When a Li vacancy defect in KLiTe (#129) is calculated with the study of a defect (r2SCAN+rVV10, against HSE06's band edges, with one trapped carrier's self-interaction removed), the defect's formation energy in mid-gap, under the growth that favours it is -0.09 eV.
We ran r²SCAN on NbSBr (R3m) and found that its calculated band gap is 0.6 eV.
When Li2GeTeO6 (#146) is calculated with r²SCAN, the density is 5.50 g/cm³ and the cohesive energy is 4.32 eV/atom.
We ran r²SCAN on Pa2As3Se (#129) and found that its largest atomic moment is 0.86 μB, its magnetisation is 0.00 T, its size of the spin polarisation at Fermi level is 0.0 % and its lead of parallel spins over the best other order is -12 meV per magnetic atom.
We ran r²SCAN on the (331) face of CaF2-type platinum dialuminide and found that its work function is 4.5 eV.
When a crystal of GeO2 with gallium doping of 10^15.2 per cm³, thermally annealed at 750 °C following 800 °C growth at anion share 1 under hydrogen at 10^−1 bar is calculated with VASP (PBEsol) (remark: hydrogen from H2 or its compound with the anion, whichever gives it the lower chemical potential), the Fermi level at 300 K is 0.263 eV, the acceptor level is 0.112 eV and the supersaturation is -1.71 eV.
When the AlPO4 molecular sieve with the ATO structure at 2.5 bar and 360 K (CF4 alone) is calculated with our DFT code (r2SCAN-D4), the heat of adsorption is 33.4 kJ/mol.
When LuAgTe2 (#166) is calculated with r2SCAN+rVV10, the density is 7.97 g/cm³, the energy above competing phases is 61 meV/atom and the cohesive energy is 4.11 eV/atom. Measurements on LuAgTe2 (trigonal, CuScS2 type, P3m1) find a density of 8.06 g/cm³ (X-ray).